First-principles data

Crystal & Symmetry & Functional & Result \\
\hline
Zn19SnTe20 & I-4 & r2SCAN+rVV10 & net magnetization 0.0 μB per atom \\
dihafnium nitride (Hf$_{2}$N) & Pnnm & r²SCAN & incompressibility 200 GPa \\
TiTa$_{4}$N$_{5}$(11$\bar{2}$2) & P$\bar{6}$2m & r²SCAN & E$_{surf}$ 3.0 J m-2 \\
trititanium pentaoxide (Ti$_{3}$O$_{5}$) & C2/m & r²SCAN & incompressibility 181 GPa \\
Cu$_{3}$Mn$_{2}$TaO$_{6}$ & C2/m & r2SCAN+U+rVV10 & largest local moment 4.24 μ_B; μ_0M_s 0.00 T; energy advantage of parallel spin alignment over the best alternative arrangement -13 meV per magnetic atom \\
Ca$_{2}$CuSbTe & P6$_{3}$/mmc & HSE06 & calculated smallest valence-to-conduction band separation at the same k-point 1.96 eV; calculated fundamental gap including spin–orbit effects 0.51 eV \\
Hg$_{10}$Zn$_{6}$BeTcO$_{18}$ & P1 & r²SCAN & G 12 GPa; Young's modulus E 32 GPa \\
filled skutterudite ThFe$_{4}$P$_{12}$ & - & r²SCAN & ΔE$_{f}$ -0.6 eV atom⁻¹ \\